DFT results

1. MgRh$_4$B$_4$ (P4$_2$/nmc, no. 137): r²SCAN permittivity at 633 nm (ε1) 6.8, permittivity at 633 nm (ε2) 22
2. Nb$_4$Mo$_3$Re (Pmmm, no. 47): r²SCAN permittivity at 633 nm (ε1) -2.0, permittivity at 633 nm (ε2) 21
3. Cu$_2$PdAlSe$_4$ (I$\bar{4}$2m, no. 121): r²SCAN permittivity at 633 nm (ε1) -2.7, permittivity at 633 nm (ε2) 1.9
4. VW2Al (P42/mmc): r²SCAN permittivity at 633 nm (ε1) 5.0, permittivity at 633 nm (ε2) 28
5. Hf2Zr2Ti3 (C2/m): r²SCAN permittivity at 633 nm (ε1) -4.6, permittivity at 633 nm (ε2) 25
6. Rh$_5$Ir$_6$Cu (Immm, no. 71): r²SCAN permittivity at 633 nm (ε1) -32, permittivity at 633 nm (ε2) 35
7. Nb$_2$RuB$_2$ (P4/mbm, no. 127): r²SCAN permittivity at 633 nm (ε1) 2.7, permittivity at 633 nm (ε2) 24
8. Zr$_2$CSe (R3m, no. 160): r²SCAN permittivity at 633 nm (ε1) 4.1, permittivity at 633 nm (ε2) 13
9. HfIrAl$_5$ (P4/mmm, no. 123): r²SCAN permittivity at 633 nm (ε1) 0.58, permittivity at 633 nm (ε2) 18
10. SrAgGa (C2/m, no. 12): r²SCAN permittivity at 633 nm (ε1) -3.1, permittivity at 633 nm (ε2) 16
11. CrNiAs (P$\bar{6}$2m, no. 189): r²SCAN permittivity at 633 nm (ε1) 5.3, permittivity at 633 nm (ε2) 19
12. Cs$_3$In$_2$I$_7$ (I4/mmm, no. 139): r²SCAN+rVV10 permittivity at 633 nm (ε1) 3.6, permittivity at 633 nm (ε2) 0.23
13. LaMgFeAl$_2$ (P4/mmm, no. 123): r²SCAN permittivity at 633 nm (ε1) 7.7, permittivity at 633 nm (ε2) 16
14. Zr$_3$GaCN (P$\bar{3}$m1, no. 164): r²SCAN permittivity at 633 nm (ε1) 1.1, permittivity at 633 nm (ε2) 20
15. MgCu$_2$Ge (Cmcm, no. 63): r²SCAN permittivity at 633 nm (ε1) -8.1, permittivity at 633 nm (ε2) 21
16. NbCoRuIn (F-43m): r²SCAN permittivity at 633 nm (ε1) 22, permittivity at 633 nm (ε2) 20
17. MnZn2 (I41/amd): r²SCAN permittivity at 633 nm (ε1) -8.5, permittivity at 633 nm (ε2) 23
18. ordered Ba$_{0.25}$Ca$_{0.75}$Au (P4/mmm, no. 123): r²SCAN permittivity at 633 nm (ε1) -3.5, permittivity at 633 nm (ε2) 4.8
19. YNi$_4$Ga$_8$ (I4/mmm, no. 139): r²SCAN permittivity at 633 nm (ε1) 1.7, permittivity at 633 nm (ε2) 19
20. LaYRu4P4 (P4/mmm): r²SCAN permittivity at 633 nm (ε1) 7.0, permittivity at 633 nm (ε2) 12
21. La$_3$Sb$_2$Se (P$\bar{3}$m1, no. 164): r²SCAN+rVV10 permittivity at 633 nm (ε1) 9.8, permittivity at 633 nm (ε2) 7.5
22. Sr3Ga4 (Immm): r²SCAN permittivity at 633 nm (ε1) -1.3, permittivity at 633 nm (ε2) 15
23. Ti$_3$Cr$_8$Al (R3m, no. 160): r²SCAN permittivity at 633 nm (ε1) -4.2, permittivity at 633 nm (ε2) 42
24. Pt$_5$Ga$_2$Al (Pbam, no. 55): r²SCAN permittivity at 633 nm (ε1) -6.0, permittivity at 633 nm (ε2) 26